r2SCAN+rVV10 run on hydroxylated α-Al2O3(1-102), with 4.1 terminal OH and 4.1 bridging OH per nm², band of the O-H stretch of hydrogen-bonded OH bonded to three Al (the highest in wavenumber of 3 such; one mode per cell) at the reacting site after the step O-H* + SiMe3(NMe2) → O-SiMe3* + HNMe2, 1.2 nm² cell (remark: such values missed their lab check in r2SCAN+rVV10; the product may have lower forms) finished: harm. freq. = 2993 1/cm, ν̃_harm with H replaced by ²H = 2185 1/cm
HSE06 run on hafnium zirconate (Pc), vacancy-Mg pair (VO–MgHf), O site, 2 Hf + 2 Zr neighbours at a mean 2.19 Å, net moment 1 μB at charge -1 and 0 μB at charge -2, metastable form at charge -1 finished: ΔQ (-1/-2) = 2.42 amu^½ Å, maximum atomic displacement between charge states -1 and -2 = 0.11 Å
rev-vdW-DF2 run on pristine (110) facet of Nb, ordered monolayer of the carboxylic acid C19H38O2 (R-COOH → RCOO* + ½ H2, R = octadecyl), coverage 3.72 molecules nm⁻², 2 per surface cell (remark: this kind of calculation missed its lab check; such changes were mostly too negative; a carboxylate has bent over, and binds through its carbon too) finished: ΔWF upon coating = -1.03 eV
DD-r2SCAN run on rhombohedral lanthanum aluminum oxide, Al-site Cr (CrAl), M_tot = 1 μ_B at q = +2, M_tot = 2 μ_B at q = +1 (remark: a lower electronic state was found; such values missed their lab check) finished: photoluminescence linewidth at 0 K for recombination of a conduction-band electron with the defect in charge state +2 = 0.56 eV
rev-vdW-DF2 run on IrCl(CO)3 adsorbed on Ir(111) precovered with 7.8 O per nm², 1.03 nm² cell (remark: this method missed its lab check on clean surfaces) finished: E_ad (negative = bound) = -1.96 eV
r2SCAN run on amorphous In-Ga-Zn oxide (In:Ga:Zn = 2:1:1), O atom (bonded to 1 In, 1 Ga and 1 Zn; 3.35 Å from the defect) at interstitial H (charge +1; as a hydroxyl; nearest metals Ga at 2.4 Å, Ga at 2.6 Å, Ga at 2.8 Å, In at 3.1 Å and Zn at 3.1 Å) (remark: such values missed their lab check; a learned potential made the glass) finished: C_Q(¹⁷O) = 4.21 MHz, quadrupole asymmetry parameter η = 0.73
r2SCAN on r2SCAN+rVV10 geometries run on Ru(0001), with a quarter layer of O in hcp hollows (2×2), C atom (in C13H17HfO; bonded to H, 2 C and Hf; one of 8 alike) of reacted Hf(MeCp)2Me(OMe) (split into C13H17HfO (on O) and CH3 (on Ru)), coverage 0.57 per nm² (remark: other products may be lower) finished: Bader charge on C in the ground state = -0.17 e, range (max − min) of C 1s shifts over like atoms in the initial-state approximation = 0.24 eV
LDA run on Ba,Nb-codoped polar orthorhombic HfO2 (Pca2₁) with 6.25% Ba and 12.5% Nb on the cation sites, zero stress, one Hf26Nb4Ba2O64 special quasirandom structure (SQS) (remark: not checked against measurements) finished: orientationally averaged ε_∞ = 5.45
HSE06 on r2SCAN+rVV10 geometries run on polar Pca2₁ Hf0.5Zr0.5O2 containing Sr on 3.12% of cation sites together with compensating O-site vacancies on 1.56% of O sites, (001) epitaxial film, -3% biaxial strain, alloy modeled by one Zr16Hf15SrO63 SQS, polarization reversal of 32 formula units along the lowest path found without constraints (remark: not checked against measurements; the path passes a structure below both polar states) finished: ferroelectric switching energy barrier = 27.0 meV per formula unit
HSE06 on r2SCAN+rVV10 geometries run on polar orthorhombic (Pca21) Hf0.5Zr0.5O2 with Zn on 3.12% of the cation sites and compensating vacancies on 1.56% of the O sites, (111) film at +2% biaxial strain, one quasi-random Zr16Hf15ZnO63 cell, uniform polarization reversal with the polar and spacer layers swapping roles (remark: another path to the same state is lower) finished: calculated electronic band gap (at the transition state) = 5.3 eV
r2SCAN+rVV10//rev-vdW-DF2 run on SiCl4* → SiCl3* + Cl* on O-precovered, Si-terminated tetragonal WSi2(112) (2.4 O/nm²), A = 1.24 nm² (remark: the same calculation in rev-vdW-DF2 missed its lab check on clean surfaces' barriers; the surface itself rearranges; the layer has a lower arrangement that the search missed; counts from the reactant's rearranged layer; the top may be too high, as its layer is in a higher form than the reactant's) finished: reverse activation energy relative to the separately adsorbed products = 2.67 eV
r2SCAN on HSE06 geometries run on Si2N2O (Cmc21), Co on Si's site, charge -1, spin 2, about C1 symmetry, nucleus: O with 1 Si at 1.59 Å and 1 Co at 1.79 Å, 1.79 Å from the atom with the most spin (remark: in a test radical the isotropic part was over 25% off the all-electron value) finished: isotropic part of the ¹⁷O hyperfine tensor = -22.5 MHz, axial component of the ¹⁷O hyperfine tensor, (A∥ − A_iso)/2 = -3.00 MHz
r2SCAN run on zinc-blende GaAs (F-43m), Mg on Ga's site next to Te on As's site, in its lowest form at each charge finished: lowest principal value of the force dipole tensor at defect charge q = 0 (positive when it dilates the crystal) = 7.2 eV, intermediate eigenvalue of the elastic dipole tensor in charge state 0 (positive for lattice expansion) = 9.3 eV, largest eigenvalue of the defect force-dipole tensor at charge 0 (positive when the defect expands the lattice) = 9.3 eV
DD-PBE0 on r2SCAN geometries run on interstitial Mo atom in normal-density a-SiO2 generated by bond switching, cell average, taking the minimum-energy configuration from each cell (remark: not checked against measurements; the glass is a bond-switching model) finished: transition level ε(+3/+2) measured from the VBM = 2.34 eV, transition level ε(+2/+1) measured from the VBM = 5.08 eV, transition level ε(+1/0) measured from the VBM = 6.77 eV
transition-state theory on rev-vdW-DF2//r2SCAN+rVV10 run on stepped silicon (001)-(2×1) surface, rebonded SB edge structure, all other surface sites capped by H, reaction CH3* + H* → CH4(g) (recombinative desorption) at the two atoms of the upper terrace's last dimer (Si-CH3 and Si-H), surface supercell of 4.73 nm² (remark: r2SCAN+rVV10 missed its lab check on barriers; a bare dimer is flat rather than buckled in some state) finished: log₁₀ of the first-order rate constant for barrier crossing at 400 °C, in s⁻¹ = -6.3, log₁₀ of the first-order rate constant for barrier crossing at 600 °C, in s⁻¹ = -1.8, log₁₀ of the first-order rate constant for barrier crossing at 800 °C, in s⁻¹ = 1.1, log₁₀ of the first-order rate constant for barrier crossing at 1000 °C, in s⁻¹ = 3.0
HSE06 run on Si dangling bond (backed by two O and one Si) with added S near the interface of SiO2 on Si(001) (model 2), 0.9 Å from interface 1 on the amorphous SiO2 side (remark: one site in one model; the defect moves or rebonds away from this site; the site was built around H, so may be tight; a lower structure may be missing; the passivant also bonds to other atoms; includes a wider rearrangement of the stack; its rebonding leaves an atom further out short of a bond; not checked against measurements) finished: binding energy relative to an isolated S atom with the Fermi level at the Si valence band maximum (positive = bound) = 2.09 eV